DFT-PBEsol gives a two-dimensional crystal of GeBi2Se2Te2 a lattice constant a of 4.135 Å, a mean distance to the nearest neighbour of 2.893 Å and a height between the outermost atoms of 10.80 Å.

DFT-HSE06 gives Na2NiO2 (space group P-3m1) a calculated band gap of 0.0 eV.

DFT-PBEsol predicts that WGeSi (space group Cm) has a lattice constant a of 8.632 Å, a lattice constant b of 3.257 Å, a lattice constant c of 12.64 Å, a density of 11.13 g/cm³, a mean distance to the nearest neighbour of 2.620 Å and a β of the conventional cell of 107.1 °.

PET-OMat-S+D3(BJ) (machine-learned potential) gives BaPbTi2O6 (space group Pm) (-0.5% equibiaxial strain in (001)) a volume of 13 Å³/atom.